{"formula": "AuPO4", "sg": "C2/c", "xc": "vdW-DF3-opt2", "theoretical density [g/cm³]": 5.81, "E_hull (compound itself excluded from the hull) [meV per atom]": -113}
{"formula": "ZnBeSi2O6", "sg": "R-3", "xc": "r2SCAN+rVV10", "theoretical density [g/cm³]": 2.87, "E_hull (compound itself excluded from the hull) [meV per atom]": 173, "E_coh [eV atom⁻¹]": 5.84}